DFT results

Task: estimate the rev-vdW-DF2//r2SCAN+rVV10 result for the reaction Ru(EtCp)2 → C14H17Ru* + H* (by C-H scission; Ru(EtCp)2 = bis(ethylcyclopentadienyl)ruthenium) at a full inhibitor layer of HCOOH (bound by HCOOH → CHO2* + ½ H2; 6.7 per nm²) on bare Cu(111) (1.48 nm² cell) (remark: not checked against measurements; an unconfirmed saddle; the inhibitors move aside, over an unknown barrier).
Answer: transition-state energy (relative to the separated reactants) 1.86 eV, activation barrier (from the adsorbed state) 2.71 eV and shift of the transition-state energy by the inhibitor (inhibited less uninhibited surface, each at its best site) 1.52 eV